First-principles data

When Mg2Cu3PtZn6 (space group Imm2) is calculated with HSEsol (remark: doubtful), the MgPt2Zn3–MgCu2Zn3 mixing energy (P6/mmm endmembers as reference) is -9.762 meV/atom.